r2SCAN+rVV10 predicts that Cs2Ge2Se5 (space group C2/c) has a mean Bader charge (Cs) of 0.81 e, a mean Bader charge (Ge) of 1.04 e and a mean Bader charge (Se) of -0.74 e.